Computed values

CdHfF₆ (R-3) / vdW-DF-cx (remark: doubtful) / m_h* (harmonic average over directions): 1.056 mₑ
MnPd₁₁ (Immm), +0.8% biaxial strain in the (001) plane / r²SCAN (remark: not the ground state) / electronic DOS in a window of about ±0.4 eV centered on the Fermi energy: 1.114 states/eV per atom / spin polarization ratio near the Fermi energy: -20.83 % / maximum local spin moment: 4.226 μ_B
CoPt₂Cu₃ (Pmmm), +1.5% biaxial strain in the (001) plane / LDA / electronic DOS in a window of about ±0.2 eV centered on the Fermi energy: 0.738 states/eV per atom / spin polarization ratio near the Fermi energy: -45.28 % / maximum local spin moment: 1.775 μ_B / MAE per unit volume (positive for easy-axis anisotropy): 1.291 MJ/m³ / orbital moment of the most magnetic element: 0.013 μ_B / strain energy: 6.179 meV per atom
ZrScZn₄ (P6₃mc) / rev-vdW-DF2 / electronic DOS in a window of about ±0.4 eV centered on the Fermi energy: 0.960 states/eV per atom